Compound & Case & Method & Remark & net areal density of Si atoms added per cycle at 300 °C [atoms/nm²] & net areal density of Ti atoms added per cycle at 300 °C [atoms/nm²] \\
\hline
thermal ALD of TiSi2 on Si-terminated C54-TiSi2(111) from Ti(N(CH3)2)3Cp, then SiHCl3, then H2 & doses: 10 Pa for 2 s then 100 Pa for 10 s then 100 Pa for 10 s, with 5 s purges & a mean-field microkinetic model on r²SCAN+rVV10//rev-vdW-DF2 (worse than guessing on published processes) & this model missed its lab check; the model has no sink for the precursor's carbon, so any that stays limits growth; saturation is unsure, as dense layers rebuild the surface; etching, with solid Si3N4 favoured; that may be false, as this functional puts deposition too far uphill & -0.90 & -0.45 \\